TiIn$_3$ (No. 139), (100) surface, 6.2 Å thick layer | r²SCAN+SOC (remark: doubtful) | mean density of states in a window of roughly ±0.2 eV centred on E$_F$: 0.945 states/eV per atom
Ni3Si (I4/mmm), (100) surface, 8.7 Å film | LDA | mean density of states in a window of roughly ±0.2 eV centred on E$_F$: 1.066 states/eV per atom
Nb2Au (P4/nmm), (100) surface, 10.1 Å film | r2SCAN | mean density of states in a window of roughly ±0.2 eV centred on E$_F$: 0.889 states/eV per atom
Au$_2$Ag (No. 63), (100) surface, 4.1 Å thick layer | r2SCAN (remark: doubtful) | mean density of states in a window of roughly ±0.2 eV centred on E$_F$: 0.271 states/eV per atom
RhPt$_3$In, (001) surface slab, film thickness ca. 8 Å, Miller indices {110} in the underlying tetragonal lattice, Cd substitution at the outermost In positions | rev-vdW-DF2 | mean density of states in a window of roughly ±0.2 eV centred on E$_F$: 1.147 states/eV per atom
LaZn$_4$ (No. 63), (100) surface, 9.4 Å thick layer | r2SCAN | mean density of states in a window of roughly ±0.2 eV centred on E$_F$: 0.629 states/eV per atom
MgSc$_3$Zn (No. 63), (010) surface, 9.5 Å thick layer | r2SCAN | mean density of states in a window of roughly ±0.2 eV centred on E$_F$: 1.144 states/eV per atom
TiPd$_2$Zn$_3$ (No. 99) | r2SCAN | mean density of states in a window of roughly ±0.2 eV centred on E$_F$: 0.444 states/eV per atom | spin polarization near the Fermi level: -0.40 % | largest atomic spin magnetic moment: 0.527 μ_B